{"compound": "TaGeSi", "space_group": "#12", "method": "r2SCAN", "electron-phonon coupling parameter": 0.287, "electron mean free path at 300 K [nm]": 13.58}
{"compound": "Hg3ZnS2Te2", "space_group": "#25", "system": "ε_biax = +2.4% in the (001) plane, all other strains zero", "method": "HSE06", "calculated band gap [eV]": 0.16}